Task: estimate the PBEsol on HSE06 geometries result for a substitutional Cl impurity at the C site complexed with a substitutional As impurity at the Si site in 4H-carborundum (4H polytype, charge -1, spin 1/2, on the hexagonal site of C and the hexagonal site of Si, about C1 symmetry, nucleus: C with 4 Si at 1.88 to 1.89 Å, 4.42 Å from the atom with the most spin).
Answer: isotropic ¹³C hyperfine coupling a 26.9 MHz, axial ¹³C hyperfine coupling b (A∥ = a + 2b) 1.05 MHz and net spin on the atom (in its Voronoi cell) 0.013 electrons